| Formula | Case | Method | Remark | Log10 of the uptake rate on W(110) over that on SiO2 (150 °C) | Log10 of the uptake rate on W(110) over that on SiO2 (250 °C) | Log10 of the uptake rate on W(110) over that on SiO2 (350 °C) |
|---|---|---|---|---|---|---|
| clean W(110) vs. amorphous SiO2 with 4.1 OH/nm² | initial uptake of (cyclopentadienyl)tris(dimethylamido)hafnium after the inhibitor butyl(dimethylamino)dimethylsilane (100 Pa; a layer with a one-molecule gap in each cell wherever it stays), under 10 Pa of precursor | transition-state theory on r²SCAN+rVV10 (no better than guessing on published processes) | this method missed its lab check on sticking probabilities; first steps on ideal surfaces, not a film's selectivity; one patch of a glass that a learned potential made; the slab has a lower form; this approach missed its lab check on selectivity; uptake on SiO2 may be too high; uptake on W(110) is rough | -1.2 | -2.2 | -2.4 |